Calculated properties

With DFT-r2SCAN, we obtain for As4Cd2Cu2Sr3 (space group No. 164) a hole mass (in the ab plane) of 0.19 m_e and a hole mass (along c) of 3.5 m_e.
Calculations on C9H7BrN2O (space group No. 14) with r²SCAN+rVV10 yield an energy above hull of 343 meV/atom, a cohesive energy of 5.02 eV/atom and a density of 1.83 g/cm³.
With DFT-r2SCAN, we obtain for CoMoTa2 (space group No. 225) an interband ε2 (3 eV) of 26 and an interband ε2 (5 eV) of 14.
With r²SCAN+U, we obtain for CoMgO6Te (space group No. 163) an elastic constant (C11) of 312 GPa, an elastic constant (C12) of 133 GPa, an elastic constant (C13) of 68.4 GPa, an elastic constant (C33) of 169 GPa, an elastic constant (C44) of 62.5 GPa and an elastic constant (C15) of -4.2 GPa.
With DFT-r2SCAN, we obtain for Sr3CuAg (space group C2/m) a bulk modulus of 18 GPa.
With r²SCAN+rVV10, we obtain for C30H38N6O4 (space group No. 2) a mean Bader charge (C) of 0.34 e, a mean Bader charge (H) of 0.07 e, a mean Bader charge (O) of -1.25 e and a mean Bader charge (N) of -1.30 e.
With r²SCAN+rVV10, we obtain for AuGdPbTe3 (space group No. 63) an electrons per atom (filled shells, Pb 6s) of 2.0, a band centre from the valence band top (filled shells, Pb 6s) of -8.28 eV, an electrons per atom (filled shells, Pb 6p) of 1.7, an electrons per atom (filled shells, Gd 5d) of 2.0, an electrons per atom (filled shells, Gd 4f) of 7.1 and a band centre from the valence band top (filled shells, Gd 4f) of -5.68 eV.
With r²SCAN+U, we obtain for CdF6Pu (space group No. 166) a net magnetic moment of 0.50 μB/atom.
With DFT-r2SCAN, we obtain for Ag2CoSe6V2 (space group No. 12) a mean Bader charge (Ag) of 0.30 e, a mean Bader charge (Co) of 0.60 e, a mean Bader charge (V) of 1.40 e and a mean Bader charge (Se) of -0.67 e.
With r²SCAN+U, we obtain for O6Sr2WY (space group No. 14) a magnetisation of 0.083 T.
Calculations on Ba3Ge4Zn4 (space group No. 71) with DFT-r2SCAN yield an interband ε2 (3 eV) of 14 and an interband ε2 (5 eV) of 6.8.
Calculations on CoRuVZn (space group No. 216) with DFT-r2SCAN yield a bulk modulus of 209 GPa.
With DFT-r2SCAN, we obtain for C2PSc6Se3 (space group No. 12) a unscreened plasma energy of free electrons of 2.95 eV, a least unscreened plasma energy over polarisations of 2.37 eV, a lowest plasmon of 0.97 eV, a width of clear window above plasmon of 0.39 eV, a sunlight absorbed by an opaque piece of 65 % and a daylight through a 10 nm film of 36 %.
With DFT-r2SCAN, we obtain for B6C3Nb7 (space group No. 65) an interband ε2 (0.5 eV) of 55, an interband ε2 (0.75 eV) of 45, an interband ε2 (1 eV) of 35, an interband ε2 (1.25 eV) of 28, an interband ε2 (1.5 eV) of 28 and an interband ε2 (2 eV) of 35.
Calculations on PUV (space group No. 62) with DFT-r2SCAN yield a magnetisation of 0.31 T and a spin polarisation at Fermi level of -11 %.
With DFT-r2SCAN, we obtain for brannerite-type magnesium metavanadate an energy above hull of 13 meV/atom, a cohesive energy of 5.78 eV/atom and a density of 3.65 g/cm³.